1. Ni₂CrVO₆ (#11): PBE+U formation energy from the elements -1.78 eV atom⁻¹
2. CdZnAsCl (#160): AM05 (remark: doubtful: it includes the strain energy of another functional's geometry) formation energy from the elements -0.37 eV atom⁻¹
3. Cd₅STe₄ (#160): LDA formation energy from the elements -0.34 eV atom⁻¹
4. V₂WMoS₈ (#187): rev-vdW-DF2 formation energy from the elements -1.02 eV atom⁻¹
5. Mo3NbC3Si (Immm): LDA formation energy from the elements 0.24 eV atom⁻¹
6. BiVO₃ (#160): PBEsol formation energy from the elements -1.77 eV atom⁻¹
7. SnO₂ (#180): PBEsol (remark: doubtful: it includes the strain energy of another functional's geometry) formation energy from the elements -1.28 eV atom⁻¹; vs experiment: SnO2 (cassiterite, P42/mnm): formation enthalpy = -581 kJ/mol (298 K)
8. HfTiB2 (R-3m): PBE formation energy from the elements -0.35 eV atom⁻¹